{"compound": "uncovered W(110) vs. NH2/NH-terminated amorphous Si3N4 (4.3 and 4.3 per nm² respectively)", "system": "initial uptake of MoCl5 after the inhibitor benzotriazole (100 Pa; a layer with a one-molecule gap in each cell wherever it stays), precursor at 10 Pa", "method": "transition-state theory on rev-vdW-DF2//r²SCAN+rVV10 (no better than guessing on published processes)", "remark": "this method missed its lab check on sticking probabilities; first steps on ideal surfaces, not a film's selectivity; one patch of a glass that a learned potential made; the slab has a lower form; this approach missed its lab check on selectivity; uptake on Si3N4 is rough; uptake on W(110) may be too high", "log10 of the uptake rate on W(110) over that on Si3N4 (250 °C)": 1.5, "log10 of the uptake rate on W(110) over that on Si3N4 (400 °C)": 2.2, "log10 of the uptake rate on W(110) over that on Si3N4 (550 °C)": 2.8}